[r²SCAN+rVV10] CdZnO2 (Pna21): formation enthalpy = -1.43 eV atom⁻¹
[r²SCAN+D3(BJ)] Nb2VS6 (P-31m): formation enthalpy = -1.22 eV atom⁻¹
[vdW-DF] ZrRuGe (Pnma) (remark: doubtful: it includes the strain energy of another functional's geometry): formation enthalpy = -0.60 eV atom⁻¹
[r²SCAN-L] YbPd2 (Fd-3m): formation enthalpy = -0.86 eV atom⁻¹
[optB88-vdW] Na5H4F (C2/m) (remark: doubtful: it includes the strain energy of another functional's geometry): formation enthalpy = -0.90 eV atom⁻¹
[PET-OMat-S (machine-learned potential)] CdZn4Te5 (I-4): formation enthalpy = -0.47 eV atom⁻¹
[r²SCAN+D4] NaBeP (P4/nmm): formation enthalpy = -0.55 eV atom⁻¹
[PBEsol] YSc2PtGa3Ge2 (Amm2): formation enthalpy = -0.85 eV atom⁻¹
[r²SCAN+rVV10] Ba5V5O14 (P-3m1): formation enthalpy = -3.03 eV atom⁻¹
[PBEsol] dolerophanite (Cu2SO5): formation enthalpy = -1.00 eV atom⁻¹ [experimental value: formation enthalpy -223.8 kcal/mol (single crystal, 298 K)]
[HSE06] Rb2Li4Ac2BiSb3 (Cm): formation enthalpy = -0.91 eV atom⁻¹
[HSE06] Ir5RhAl6 (Cmmm) (remark: doubtful: it includes the strain energy of another functional's geometry): formation enthalpy = -1.20 eV atom⁻¹